Within r2SCAN+rVV10, a (013) slab of orthorhombic KSnCl₃ (Pna2₁, #33) is found to have a surface energy σ of 0.2 J m-2.
Within r2SCAN, Sc8C3N (R-3m) is found to have a ΔH_f of -0.8 eV/atom.
NiSn3Sb4 (I-42m) was studied in HSE06+D3, where its net magnetization equals 0.0 Bohr magnetons per atom.
Within r2SCAN+rVV10, a (113) slab of orthorhombic Er₂RhSi₃ (Fmmm, #69) is found to have a surface energy σ of 1.7 J m-2.
Within r2SCAN+rVV10, orthorhombic Lu₃RhS₆ (Fdd2, #43) is found to have a shear modulus of 34 GPa and an E of 86 GPa.
A (011) slab of orthorhombic Sr₃SnO₅ (Imma, #74) was studied in r2SCAN, where its surface energy σ equals 1.1 J m-2.
orthorhombic Nb₃S₄ (Pnnm, #58) was studied in r2SCAN+rVV10, where its bulk modulus K equals 123 GPa.
Within PBEsol, phase I of CsNO₃ is found to have a net magnetization of 0.0 Bohr magnetons per atom.